Computed values

harmonic transition-state theory on RPBE//rev-vdW-DF2 gives the reaction AlH3(N(CH3)3)* → AlH2(N(CH3)3)* + H* on Al-terminated RuAl(100) precovered with 1.9 chd per nm² (1.61 nm² cell, chd: 1,3-cyclohexadiene) (remark: may be too fast, as any rise to the separated fragments isn't counted) a log10 of the forward rate constant in s⁻¹ (200 °C) of 5.7, a log10 of the forward rate constant in s⁻¹ (300 °C) of 7.0, a log10 of the forward rate constant in s⁻¹ (400 °C) of 8.0 and a log10 of the reaction probability per collision from the gas (300 °C, if the layer doesn't block it) of -1.8.

PBEsol ΔSCF on r2SCAN+rVV10 geometries gives a C atom (in a molecule with no bond to the surface; bonded to 2 H, N and C; one of 4 alike) of intact adsorbed Zr(NEtMe)4 on low-cristobalite SiO2 (101) facet terminated by single silanols at 4.9/nm² (surface coverage 0.61 nm⁻²) (remark: its lab check passed, but had no case like this; at best metastable, as a reacted form is lower) a core-level C 1s binding energy (from the vacuum level of the adsorbate-free surface, calibrated to one measured line) of 290.93 eV.

HSE06 gives an Ir_Zn center in wurtzite zinc oxide [P63mc, hexagonal] (global-minimum configuration found for each charge state) (remark: not checked against measurements) a relaxation volume (charge +1, Fermi level at the valence band top) of 9.2 Å³, a relaxation volume (charge +1, Fermi level at the conduction band bottom) of 11.8 Å³, a slope of the formation energy with tensile biaxial strain in the (001) plane (charge +1, Fermi level at the valence band top) of -171 meV/%, a slope of the formation energy with tensile strain under uniaxial stress along [100] (charge +1, Fermi level at the valence band top, minimum over orientations) of -74 meV/% and a slope of the formation energy with tensile strain under uniaxial stress along [100] (charge +1, Fermi level at the valence band top, maximum over orientations) of -35 meV/%.

r2SCAN predicts that Sb on Mg's site in MgO [Fm-3m] (charge -1) has a distance from Sb to O (the 3 nearest O) of 2.21 Å, a stretching force constant between Sb and O (the 3 nearest O) of 5.7 eV/Å², a distance from Sb to O (the 4th to 6th nearest O) of 2.60 Å and a stretching force constant between Sb and O (the 4th to 6th nearest O) of 2.1 eV/Å².

PBEsol on HSE06 geometries predicts that interstitial Ir in 4H-SiC [P63mc] (4H polytype, charge +2, spin 1/2, about Cs symmetry, nucleus: Ir with 6 C at 2.17 to 2.36 Å and 5 Si at 2.18 to 2.63 Å, part of the defect and with the most spin) (remark: transition-metal guests' couplings missed their lab check; this charge is never the stable one; sensitive to the k-mesh; the orbital term is left out, and may be large; the isotropic part lacks core polarization) has an axial ¹⁹³Ir hyperfine coupling b (A∥ = a + 2b) of 13.8 MHz.

binary-encounter-Bethe (BEB) theory on G0W0 levels//ωB97X-D3(BJ) gives gaseous SiMe(OSiH3) (name: methyl(siloxo)silicon) (remark: not checked against measurements) a total electron-impact ionization cross section at 70 eV of 12.5 Å², a total electron-impact ionization cross section at 100 eV of 11.9 Å², a total electron-impact ionization cross section at 200 eV of 9.21 Å², a total electron-impact ionization cross section at 500 eV of 5.29 Å² and a total electron-impact ionization cross section at 1000 eV of 3.17 Å².

harmonic transition-state theory on r2SCAN+rVV10//rev-vdW-DF2 predicts that the reaction MoH2Cp2* + H* → MoH2(Cp)* + CpH* on Mo/N-terminated β-Mo2N(001) (remark: the same calculation in rev-vdW-DF2 missed its lab check on barriers; an adsorbate's ring lies on the surface, and has nearly left its metal; the saddle is only one stage's, and another may be higher; DFT didn't follow the whole path) has a log10 of the forward rate constant in s⁻¹ (200 °C, per site at unit coverages) of -3.3, a log10 of the forward rate constant in s⁻¹ (300 °C, per site at unit coverages) of -0.4 and a log10 of the forward rate constant in s⁻¹ (400 °C, per site at unit coverages) of 1.6.

optB88-vdW//rev-vdW-DF2 predicts that adsorbed AlHI2 on Al-terminated NiAl(100) (remark: the same calculation in rev-vdW-DF2 missed its lab check on binding energies) has a harmonic free energy of adsorption at 10 Pa (200 °C) of -1.63 eV, a harmonic free energy of adsorption at 10 Pa (300 °C) of -1.37 eV and a harmonic free energy of adsorption at 10 Pa (400 °C) of -1.10 eV.

r2SCAN predicts that the Y_Zr-La_Hf associate in ordered Hf0.5Zr0.5O2 [Pc, monoclinic] (chemically ordered alloy, most stable configuration at every charge state) (remark: the pair may not be bound; not checked against measurements) has a relaxation volume (charge -2, Fermi level at the valence band top) of 22.2 Å³, a relaxation volume (charge -2, Fermi level at the conduction band bottom) of 18.1 Å³, a slope of the formation energy with tensile biaxial strain in the (001) plane (charge -2, Fermi level at the valence band top) of -372 meV/% and a slope of the formation energy with tensile strain under uniaxial stress along [100] (charge -2, Fermi level at the valence band top) of -63 meV/%.

r2SCAN on HSE06 geometries gives a Ge_La center in A-type lanthana (charge 0, spin 1/2, about C3v symmetry, nucleus: La with 7 O at 2.34 to 2.78 Å, 6.65 Å from the atom with the most spin) (remark: this charge is never the stable one) a net spin on the atom (in its Voronoi cell) of 0.001 electrons.

HISS predicts that a vanadium-on-yttrium substitution in C-type yttria (Y site with O coordination number 6 and average bond distance 2.28 Å, supercell moment 1 μB for charge +1, 2 μB for charge 0) (remark: such values missed their lab check) has an emission width at 0 K (electron capture at charge +1) of 0.69 eV.

r2SCAN+rVV10 predicts that a Na_Hf center in 1T-hafnium disulfide [P-3m1, trigonal] has a distance from the Na atom to its nearest neighbour, S (charge +1) of 2.69 Å, a displacement of the Na atom from the lattice site (charge +1) of 2.44 Å, a distance from the Na atom to its nearest neighbour, S (charge -2) of 2.68 Å, a displacement of the Na atom from the lattice site (charge -2) of 0.04 Å, a distance from the Na atom to its nearest neighbour, S (charge -3) of 2.69 Å and a displacement of the Na atom from the lattice site (charge -3) of 0.01 Å.

r2SCAN on r2SCAN+rVV10 geometries predicts that a C atom (bonded to O and W, and to O of the surface) of intact adsorbed W(CO)6 on clean m-HfO2(-111) (surface coverage 0.76 nm⁻²) has a Bader charge of C (ground state) of 1.21 e.

B3LYP-D4/C-PCM predicts that hydrolytic cleavage of the germanium–oxygen bond of the GeO2 model compound Ge(OGeH3)2(OH)-OGeH3 by H3O⁺ in aqueous acid (extra explicit waters: 3, etchant: 1 M, mechanism: associative) (remark: this method missed its lab check; probably too high, as the hydronium must stay beside the bond) has a Gibbs energy rise at 25 °C (between the two points that set ωB97M-V's barrier) of 41.0 kJ/mol.

DD-PBE0 on HSE06 geometries gives B on Ga's site next to Be on Ga's site in wurtzite GaN [P63mc] (charge 0, spin 1/2, about Cs symmetry, nucleus: B with 4 N at 1.60 to 1.67 Å, part of the defect, 1.6 Å from the atom with the most spin) an isotropic ¹¹B hyperfine coupling a of -20.8 MHz, an axial ¹¹B hyperfine coupling b (A∥ = a + 2b) of 2.61 MHz, a quadrupole coupling eQVzz/h of ¹¹B of 0.29 MHz and a net spin on the atom (in its Voronoi cell) of -0.011 electrons.

ωB97M-V/SMD//B3LYP-D4 with no outer waters predicts that [Sb(H3SiO4)2(OH)(H2O)] in aqueous solution (seesaw, singlet, ligand bound by 2 O, protonated at O ×6; ligand, in any protonation state: silicate) has a HOMO energy of -10.340 eV, a LUMO energy (may be a diffuse state) of 0.595 eV, a continuum solvation energy of -156.4 kJ/mol and a dipole moment of 11.33 D.

rev-vdW-DF2 predicts that Sc(acac)3 adsorbed on Al/Sc-terminated Al3Sc(111) precovered with 2.5 CH3CH(CH2)CH3 per nm² (2.03 nm² cell, acac: acetylacetonate) has a longest Sc-O bond length within the adsorbate of 2.27 Å, a longest C-O bond length within the adsorbate of 1.50 Å and a Sc-C bond length within the adsorbate of 2.74 Å.

r2SCAN+rVV10 gives a (001)-oriented polar orthorhombic Hf0.5Zr0.5O2 film (space group Pca2_1) between two short-circuited RuAl(110) electrodes (8 cation planes thick, ordered alloy, CsCl-type RuAl strained to fit the film, abrupt single-domain model, polarization counted from cubic fluorite, with 1/2 O removed and 1/2 N added for each outermost cation at its top interface, polarized toward the top interface, at the interface that the polarization points toward) (remark: not checked against measurements) an areal density of contacts from the film's Zr to the electrode's Al of 6.3 per nm², a shortest length of contacts from the film's Zr to the electrode's Al of 2.86 Å, a mean length of contacts from the film's Zr to the electrode's Al of 3.14 Å, an areal density of contacts from the film's Hf to the electrode's Al of 6.3 per nm², a shortest length of contacts from the film's Hf to the electrode's Al of 2.89 Å and a mean length of contacts from the film's Hf to the electrode's Al of 3.06 Å.

r2SCAN with semicore states predicts that a Ga atom (bonded to 4 O at 1.83 to 1.88 Å) in amorphous Ga-Zn oxide (Ga:Zn = 1:2) (defect-free, quenched sample 5) (remark: such values missed their lab check; a learned potential made the glass) has a quadrupole coupling C_Q of ⁷¹Ga of 16.8 MHz.

transition-state theory with Eckart tunneling on r2SCAN-D4//ωB97X-D3(BJ) predicts that the gas-phase ligand exchange SiBr4 + Ga(CH3)3 → SiBr3CH3 + Ga(CH3)2Br (remark: not checked against measurements) has a log10 of the rate constant in cm³ molecule⁻¹ s⁻¹ (100 °C, high-pressure limit) of -29.9, a log10 of the rate constant in cm³ molecule⁻¹ s⁻¹ (200 °C, high-pressure limit) of -26.8, a log10 of the rate constant in cm³ molecule⁻¹ s⁻¹ (300 °C, high-pressure limit) of -24.7 and a log10 of the rate constant in cm³ molecule⁻¹ s⁻¹ (400 °C, high-pressure limit) of -23.2.

r2SCAN gives a Zn atom (bonded to 4 O; 3.89 Å from the defect) at an O vacancy holding one H (charge +1; as H on metal; the missing O was bonded to 1 Ga and 3 Zn; nearest metals Zn at 1.7 Å, Zn at 2.1 Å, Zn at 2.2 Å, Ga at 3.0 Å and Zn at 3.4 Å) in amorphous Ga-Zn oxide (Ga:Zn = 1:5) (remark: such values missed their lab check; a learned potential made the glass) a quadrupole coupling C_Q of ⁶⁷Zn of 17.7 MHz and a field-gradient asymmetry η of 0.76.

DD-r2SCAN predicts that a Ni_Al center in rhombohedral perovskite LAO (net spin moment: 0 μB for charge +1, 1 μB for charge 0) (remark: such values missed their lab check) has a relaxation energy (charge +1, from the geometry of charge 0) of 1.17 eV, a Huang Rhys factor (charge +1, from the geometry of charge 0) of 23, an effective phonon energy (charge +1, along the +1/0 configuration coordinate) of 44 meV, a relaxation energy (charge 0, from the geometry of charge +1) of 1.26 eV, a Huang Rhys factor (charge 0, from the geometry of charge +1) of 25 and an effective phonon energy (charge 0, along the +1/0 configuration coordinate) of 45 meV.

r2SCAN+rVV10 predicts that (001)-oriented polar orthorhombic Hf0.5Zr0.5O2 (space group Pca2_1) between short-circuited titanium-terminated TiN(111) electrodes (8 cation planes thick, ordered alloy, rock-salt TiN strained to fit the film, abrupt single-domain model, polarization counted from cubic fluorite, with La in place of all the outermost cations and 1/2 O removed for each outermost cation at its top interface, polarized toward the top interface, planes counted from the interface that the polarization points away from) (remark: not checked against measurements) has an out-of-plane polar cation-anion offset in cation plane 2 of 0.27 Å, an out-of-plane polar cation-anion offset in cation plane 3 of 0.28 Å, an out-of-plane polar cation-anion offset in cation plane 4 of 0.29 Å, an out-of-plane polar cation-anion offset in cation plane 5 of 0.29 Å, an out-of-plane polar cation-anion offset in cation plane 6 of 0.28 Å and an out-of-plane polar cation-anion offset in cation plane 7 of 0.27 Å.

ωB97M-V//ωB97X-D3(BJ) predicts that the protolytic elimination of HF from WH3F3 + H2 to form WH4F2 in the gas phase (remark: this method missed its lab check on activation energies; the saddle lies below the separated products) has an activation enthalpy at 298 K (from separated reactants, singlet path) of 109.8 kJ/mol.